First-principles data

F on S's site in ottemannite Sn2S3 in Pnma (site 4c at 0.28 0.25 0.71) was studied in HSE06, where its transition level above valence band (+1/-1) equals 0.88 eV and its transition level below conduction band (+1/-1) equals 0.45 eV.
Within r2SCAN+rVV10 with HSE06 band edges, F on Se's site in Mg3ZnSe4 in P-43m (remark: further charges may be stable) is found to have a zero phonon line (hole capture at charge -1) of 2.60 eV, a relaxation energy (hole capture at charge -1) of 1.05 eV, a mean phonon energy (hole capture at charge -1) of 24 meV, a lower bound on the Huang Rhys factor (hole capture at charge -1) of 43.3, a classical barrier to nonradiative capture (hole capture at charge -1) of 0.57 eV and an emission peak if radiative (hole capture at charge -1) of 1.55 eV.
Cu₂As₄S₃Cl₂ in P2₁/m, No. 11 was studied in r2SCAN+rVV10, where its shortest contact between layers equals 3.25 Å.
A substitutional Ni impurity at the Ca site in SrCa₂O₃ in P3̄m1, No. 164 was studied in r2SCAN with HSE06 band edges, where its transition level above valence band (+2/+1) equals 0.67 eV, its transition level below conduction band (+2/+1) equals 4.33 eV, its transition level above valence band (+1/0) equals 1.02 eV, its transition level below conduction band (+1/0) equals 3.98 eV, its transition level above valence band (0/-1) equals 3.75 eV and its transition level below conduction band (0/-1) equals 1.26 eV.
Within r2SCAN, the (121) surface plane of orthorhombic-I HfO₂ in Pbca, No. 61 (terminated by O over 4 O) is found to have an outer atoms move out from slab middle (O) of -0.08 Å.
Within r2SCAN, the (100) surface of Np(P2S6)2 in I41/a (ending in PS over S, from the bulk band edges) is found to have an electron affinity of 5.39 eV.
Within r2SCAN with HSE06 band edges, a substitutional N impurity at the O site in LiCuO in I4/mmm, No. 139 (at the allowed chemical potentials that minimize its formation energy) is found to have a formation energy with Fermi level at valence band top (charge 0) of 3.10 eV and a formation energy with Fermi level at valence band top (charge -1) of 4.29 eV.
A neutral Al vacancy in CrB-type ZrAl in Cmcm (Al-rich) was studied in r2SCAN, where its formation energy equals 2.90 eV.
Within r2SCAN, the (301) surface plane of BiMg₂VO₆ in Pnma, No. 62 (terminated by a half-occupied layer of O over a half-occupied layer of O and Mg) is found to have an outer atoms move out from slab middle (O) of -0.34 Å.
Within r2SCAN with HSE06 band edges, an Au interstitial defect in cubic Y₂O₃ in Ia3̄, No. 206 (remark: further charges may be stable) is found to have a unpaired electrons (charge +4) of 1, a unpaired electrons (charge +3) of 0.00, a unpaired electrons (charge +2) of 1, a unpaired electrons (charge +1) of 0.00 and a unpaired electrons (charge -1) of 0.00.
Within r2SCAN with HSE06 band edges, a substitutional Li impurity at the Sr site in Sr₃WO₆ in R3̄, No. 148 is found to have an emission width at 300 K (electron capture at charge 0) of 0.73 eV.
The (001) surface plane of Mg₆GaGe₂ in Immm, No. 71 (terminated by a half-occupied layer of Mg₂Ga over Mg₂Ge) was studied in r2SCAN, where its work function equals 3.80 eV.
Within r2SCAN, the (010) surface plane of La₃Ag₄Si₂ in C2/m, No. 12 (terminated by La₃Ag₄Si₂ over La₃Ag₄Si₂) is found to have an outer atoms move out from slab middle (Si) of 0.02 Å.
The (201) surface of Ti3VC4 in Cmmm (ending in Ti3VC4 over Ti3VC4) was studied in r2SCAN, where its work function equals 4.15 eV.
O vacancy in rock-salt BaO in Fm-3m was studied in r2SCAN with HSE06 band edges (remark: further charges may be stable), where its transition level above valence band (+2/+1) equals 2.30 eV and its transition level below conduction band (+2/+1) equals 1.02 eV.
Within r2SCAN, the (111̄) surface plane of Ba₃Er₂Cu₂PtO₁₀ in C2/m, No. 12 (terminated by O over BaCu, from the bulk band edges) (remark: 4f levels left out) is found to have an ionization energy of 4.15 eV.